DFT results

| compound | system | method | remark | log10 of the uptake rate on W(110) over that on Si3N4 (150 °C) | log10 of the uptake rate on W(110) over that on Si3N4 (250 °C) | log10 of the uptake rate on W(110) over that on Si3N4 (350 °C) |
|---|---|---|---|---|---|---|
| uncovered W(110) vs. NH2/NH-terminated amorphous Si3N4 (4.3 and 4.3 per nm² respectively) | initial uptake of tetrakis(ethylmethylamido)hafnium after the inhibitor bis(dimethylamino)dimethylsilane (100 Pa; a layer with a one-molecule gap in each cell wherever it stays), precursor at 10 Pa | transition-state theory on r2SCAN+rVV10 (no better than guessing on published processes) | this method missed its lab check on sticking probabilities; first steps on ideal surfaces, not a film's selectivity; one patch of a glass that a learned potential made; the slab has a lower form; this approach missed its lab check on selectivity | 0.3 | 1.7 | 2.8 |